Calculations on atomic iodine adsorbed on ruthenium (0001) with iodine preadsorbed at 4.9 atoms/nm² (lateral cell area: 1.02 nm²) with rev-vdW-DF2 yield a shortest bond from adsorbate I to surface Ru of 2.67 Å.